| Formula | Space group | Case | Functional | Defect formation energy [eV] |
|---|---|---|---|---|
| BaSrPdAl | R3m | neutral Ba-on-Sr antisite, 28-atom cell, from the pure elements | r2SCAN | 0.07 |